compound, symmetry, case, theory, result
Sc3OsC4, Immm, -, PBEsol, energy of formation -0.5 eV/atom
Fe4Al3, P1, -, r²SCAN, energy of formation -0.2 eV/atom
CaRhGa6, P4/mmm, -, r²SCAN, net moment 0.0 μB/atom
TiWTc2, Fm-3m, -, r²SCAN, bulk modulus 276 GPa
Y4Sb2O, I4/mmm, -, r²SCAN, bulk modulus 79 GPa
LaRhGe3, I4mm, -, r²SCAN, shear modulus 51 GPa; Young's modulus 132 GPa
Ag2BeSnS4, I-42m, (102) surface, r²SCAN+rVV10, surface energy 0.6 J/m2
Sc16Ge15O50(CO6), R-3m, -, HSE06, theoretical band gap with spin-orbit coupling 4.96 eV
Rh2TaGa, I4/mmm, (112)-oriented surface, r²SCAN, adsorption energy of H by r2SCAN -0.58 eV; adsorption energy of CO by r2SCAN -1.728 eV; adsorption energy of H less that of CO by r2SCAN 1.14 eV
ZnBeS2, R3m, point defect P_S, "the study of a defect (r²SCAN, against HSE06's band edges, with one trapped carrier's self-interaction removed)", "defect's formation energy in mid-gap, under the growth that favours it 0.69 eV; defect's formation energy in mid-gap on its cheapest site, under the growth that favours it 0.43 eV"
CsCl-type ScSb, -, (100)-oriented surface, r²SCAN+rVV10, surface energy 1.3 J/m2
Lu2Co2P2N, C2/m, (40-1)-oriented surface, r²SCAN, work function 3.9 eV